Calculations on the (100) surface of rutile GeO2 [P42/mnm] (4.4 Å film) with DFT (PBEsol) yield a mean NN distance of 1.822 Å, a height difference between the highest and lowest nuclei in the film of 4.109 Å and a separation of the closest pair of atoms of 1.820 Å.
With DFT (PBE), we obtain for the (100) surface of InAlN2 [Pna21] (14.4 Å film) a mean NN distance of 1.933 Å, a height difference between the highest and lowest nuclei in the film of 12.61 Å and a separation of the closest pair of atoms of 1.773 Å.
With DFT (PBE), we obtain for a film, in (100) orientation, of Ag-Cu-Al compound AgCuAl (thickness ≈ 8 Å, Pt substituted for the outermost Ag) a mean NN distance of 2.555 Å, a geometric thickness (center to center of the outermost atoms) of 6.465 Å and a nearest-neighbour separation between a substitutional atom and the host film of 2.517 Å.
Calculations on the (010) orthorhombic titanium ruthenium oxide TiRuO4 surface [Cmmm, No. 65] (9.9 Å thin film) with r2SCAN meta-GGA yield a mean NN distance of 1.910 Å, a height difference between the highest and lowest nuclei in the film of 9.129 Å and a separation of the closest pair of atoms of 1.803 Å.